reaction Ru(cod)(CO)3* + O* → Ru(CO)3* + cyclo[CH(O)CH2CH2CHCHCH2CH2CH]* on Ru(0001) precovered with 7.5 O per nm², 1.59 nm² cell, cod: 1,5-cyclooctadiene by rev-vdW-DF2 (remark: this method missed its lab check on clean surfaces' barriers; a ligand is bound by another atom than usual; the barrier may be far too high, as the path may not begin at the reactant's lowest pose; the path's real top is probably higher; only an estimate, as no saddle converged) -> activation barrier from the separately adsorbed reactants 3.78 eV
gaseous La(NEtMe)2(OH), name: bis(ethylmethylamido)(hydroxo)lanthanum by ωB97M-V//ωB97X-D3(BJ) -> N 2p share of the orbital emptied by vertical ionization 71 %, H 1s share of the orbital emptied by vertical ionization 18 %, La 5d share of the orbital emptied by vertical ionization 6 %, root-mean-square radius of the orbital emptied by vertical ionization 1.6 Å
the aqueous cleavage of the Si-N bond of SiF3-NHSiF3 (a cluster model of silicon nitride) by HF2⁻, 3 further explicit waters, etchant at 1 mol/L, associative path by PBE0-D3(BJ)/SMD//B3LYP-D4 (remark: this method missed its lab check) -> Gibbs energy of the fourth transition state relative to the separated reactants (2 H transfers, 25 °C) -8.8 kJ/mol, Gibbs energy of the fifth transition state relative to the separated reactants (H transfer, 25 °C) -34.8 kJ/mol, Gibbs energy of the fifth intermediate relative to the separated reactants (adduct, 25 °C) -39.4 kJ/mol, Gibbs energy of the sixth transition state relative to the separated reactants (Si-N breaks, 25 °C) -31.7 kJ/mol, Gibbs energy of the product complex relative to the separated reactants (25 °C) -75.7 kJ/mol
In-Zn-O in the amorphous phase (In:Zn at. ratio 5:1), O atom (bonded to 4 In at 2.10 to 2.31 Å), defect-free, quenched sample 6 by r²SCAN with semicore states (remark: such values missed their lab check; a learned potential made the glass) -> quadrupole coupling C_Q of ¹⁷O -2.07 MHz
wurtzite AlN, titanium-zirconium pair (TiAl–ZrAl), charge +1, spin 1/2, about Cs symmetry, nucleus: Zr with 5 N at 2.03 to 2.87 Å, part of the defect, 3.12 Å from the atom with the most spin by hybrid DFT (HSE06) (remark: hardly checked against measurements for such a metal; the isotropic part lacks core polarization) -> axial ⁹¹Zr hyperfine coupling b (A∥ = a + 2b) -1.87 MHz
(-111)-oriented HfF4 surface, ligand transfer F* + SiCl2(CH3)2 → Cl* + SiFCl(CH3)2, which hands Cl to a top Hf atom (originally bonded to 6 F), 1.78 nm² cell by r²SCAN+rVV10 -> Cl-Hf distance at the transition state (a bond that the reaction forms) 2.54 Å, Si-F distance at the transition state (a bond that the reaction forms) 1.93 Å, Si-Cl distance at the transition state (a bond that the reaction breaks) 2.36 Å, F-Hf distance at the transition state (a bond that the reaction breaks) 2.04 Å, lower bound on the transition state's imaginary frequency 85 cm-1
amorphous InGaZnO_x (In/Ga/Zn molar ratio 1/3/2), Zn atom (bonded to 4 O; to 5 O without the defect; 3.29 Å from the defect) at an O vacancy holding one H (charge +1; as H on metal; the missing O was bonded to 2 Ga and 1 Zn; nearest metals Ga at 1.8 Å, Zn at 2.0 Å, Ga at 2.8 Å, Zn at 3.3 Å and Ga at 3.5 Å) by DFT (r2SCAN) (remark: such values missed their lab check; a learned potential made the glass; includes a lasting rearrangement of the glass) -> quadrupole coupling C_Q of ⁶⁷Zn -40.8 MHz, field-gradient asymmetry η 0.50
alpha-Al2O3 [R-3c], C on O's site next to La on Al's site, in its lowest form at each charge by hybrid DFT (HSE06) (remark: not checked against measurements) -> lowest principal value of the elastic dipole (positive if it expands the crystal) (charge 0) 28.2 eV, middle principal value of the elastic dipole (positive if it expands the crystal) (charge 0) 32.0 eV, highest principal value of the elastic dipole (positive if it expands the crystal) (charge 0) 47.7 eV